Calculated properties

We ran HISS on tungsten at the antimony position in lithium thioantimonate in I-42m (1 in 8) and found that its calculated widest gap near the Fermi level is 2.027 eV, its calculated gap between filled and empty levels is 1.761 eV, its net spin moment of the cell is 1 μB and its largest spin moment on one atom is 0.594 μB.